[PET-OMAD-S (machine-learned potential)] ordered Sb₂S₀.₅Se₂.₅ (C2/m): volume = 27.2 Å^3/atom
[PET-OMat-S (machine-learned potential)] Au₆NiPd (I4/mmm): B_0 = 144 GPa
[MACE-MPA-0 (machine-learned potential)] Ti3Ru2Fe (P4/mmm) (remark: without LO-TO splitting): highest-frequency Γ mode without LO–TO splitting = 313 cm⁻¹
[DFT (PBEsol)] V₂Er (P6/mmm) (remark: without LO-TO splitting): highest-frequency Γ mode without LO–TO splitting = 198 cm⁻¹
[WC] Al₄Nb₂Lu (I4/mmm): D(E) averaged from about 0.2 eV below to about 0.2 eV above E_F = 0.494 states/eV per atom
[DFT (r2SCAN)] MgPb3Se4 (P-43m) (remark: doubtful: the cell is unstable against strain in DFT): C11 = 40.10 GPa, C12 = 35.31 GPa, C44 = -13.28 GPa
[BEEF-vdW] InTe-I: lowest photon energy hν with α ≥ 10 μm⁻¹ = 1.590 eV, optical reflectance for 589 nm light = 47.74 %, n(589 nm) = 4.770, absorption index k at 589 nm = 1.793, n(193 nm) = 0.814, absorption index k at 193 nm = 1.932
[MACE-MPA-0 (machine-learned potential)] Fe6SnSi (P4/mmm): B_0 = 181 GPa
[PBEsol+SOC] NiC₂N₂SeS (Cm), ↑↑↓ spin order: largest on-site spin moment = 1.202 μ_B, largest single-atom μ_orb (magnitude) = 0.096 μ_B
[DFT (PBEsol)] CoRh₂Ta (Ama2): Debye temperature Θ_D from the average sound velocity = 445.9 K
[M06-SX] TaS2 (R-3m), at 6 GPa: D(E) averaged from about 0.2 eV below to about 0.2 eV above E_F = 0.319 states/eV per atom, average Fermi velocity = 7.935 10⁵ m/s
[rev-vdW-DF2] Pt₃NiO₈ (P3̄m1): volume = 11.3 Å^3/atom